Within PBEsol, Hf substituting for Sc in LiScCoH5 (space group P4/nmm) (1 in 4) is found to have a calculated occupied-unoccupied gap of 0.000 eV.

Within GFN1-xTB (tight binding), a neutral selenium interstitial in Mo₂S₃Se (space group P3̄m1) (supercell of 36 atoms) is found to have a calculated occupied-unoccupied gap of 0.191 eV.

Within PBE, a neutral O vacancy (next to 3 Ga and 1 In) in InCuGa2O4 (space group P-6m2) (32-atom cell) is found to have a calculated occupied-unoccupied gap of 0.000 eV.

Si substituting for N (site 2 of 4) in YSc4GaN6 (space group P2/m) (1 in 12) was studied in TPSS, where its calculated occupied-unoccupied gap equals 0.000 eV.

Within PBE, a neutral missing arsenic atom (site 2 of 2) in Ga₄PAs₂Sb (space group Pmm2) (supercell of 32 atoms) is found to have a calculated occupied-unoccupied gap of 0.000 eV.

Within PBEsol, a neutral missing iron atom in iron diarsenide (space group Pnnm) (supercell of 24 atoms) is found to have a calculated occupied-unoccupied gap of 0.045 eV.

A scandium dopant on a lanthanum site in Sr₂LaRuO₆ (space group R3̄) (substitution level 1/4) was studied in PBEsol (remark: not the ground state; doubtful: the moment doesn't fit the electron count, so bands are partly filled on this k-mesh), where its calculated occupied-unoccupied gap equals 0.000 eV.

Within RPBE, a neutral sulfur interstitial in molybdenum sulfoselenide (space group P3̄m1) (+3.6% biaxial epitaxial strain on (0001) (ordered-phase indexing), 24-atom simulation cell) (remark: doubtful: the cells may differ in a second way, such as a distortion that only some of them made, so their differences needn't come from the stated change) is found to have a calculated occupied-unoccupied gap of 0.000 eV.

Within LDA, a neutral missing aluminum atom (next to 3 As and 1 Sb) in AlGaAsSb (space group Pm) (supercell of 32 atoms) is found to have a calculated occupied-unoccupied gap of 0.000 eV.

SnGeSi8 (space group R3m) was studied in PBE, where its calculated occupied-unoccupied gap equals 0.067 eV.

Within PBE, a neutral lead interstitial in barium hexafluoroplumbate(IV) (space group R3̄m) (24-atom supercell at +1.6% (0001) epitaxial strain) is found to have a calculated occupied-unoccupied gap of 2.172 eV.

A neutral cadmium-on-sulfur antisite defect in rock-salt cadmium monosulfide (supercell of 32 atoms) was studied in PBEsol+D3(BJ), where its calculated occupied-unoccupied gap equals 0.000 eV.

Within PW91, a neutral single vacancy (site 2 of 3) in open-framework elemental silicon (Si24) (supercell of 36 atoms) (remark: doubtful: the moment doesn't fit the electron count, so bands are partly filled on this k-mesh) is found to have a calculated occupied-unoccupied gap of 0.000 eV.

Within LAK, an arsenic dopant on an oxygen site (next to 1 Al and 2 Nb) in aluminum orthoniobate (space group Cmmm) (substitution level 1/16) is found to have a calculated occupied-unoccupied gap of 0.748 eV.

Within PBEsol, an antimony dopant on a selenium site in cadmoselite (cadmium(II) selenide) (doped with 25% antimony) is found to have a calculated occupied-unoccupied gap of 0.000 eV.

Sn₂Ge₅Si₅ (space group P3m1) was studied in HSE06, where its calculated occupied-unoccupied gap equals 0.023 eV.

Within LDA, InGa₄Al₃Sb₆As₂ (space group Pm) is found to have a calculated occupied-unoccupied gap of 0.057 eV.

Sc substituting for Hf in HfPdSi (space group Pnma) (25% Sc) was studied in PBE, where its calculated occupied-unoccupied gap equals 0.000 eV.

A magnesium dopant on a gallium site in GaAlNP (space group R3m) (doped with 7.69% magnesium) was studied in LDA, where its calculated occupied-unoccupied gap equals 0.000 eV.

A cadmium dopant on a gallium site (3-fold site) in Ga₂CS (space group P3m1) (with 25% cadmium and +2% equibiaxial strain parallel to (0001) in the ordered crystal's frame) was studied in PBE+D3, where its calculated occupied-unoccupied gap equals 0.000 eV.

Si2GeSn (space group P-4m2) (under +2.4% of biaxial strain in the (001) plane) was studied in PBEsol, where its calculated occupied-unoccupied gap equals 0.016 eV.

A bismuth dopant on a germanium site (site 3 of 3) in Ge₃Si (space group C2/m) (doped with 8.33% bismuth) was studied in GFN1-xTB (tight binding), where its calculated occupied-unoccupied gap equals 0.000 eV.

Ge substituting for Sb in BiSbSeTe2 (space group R3m) (1 in 7) was studied in rev-vdW-DF2, where its calculated occupied-unoccupied gap equals 0.000 eV.

Al substituting for Si in Ge5Si (space group P3m1) (1 in 4) was studied in GFN1-xTB (tight binding), where its calculated occupied-unoccupied gap equals 0.000 eV.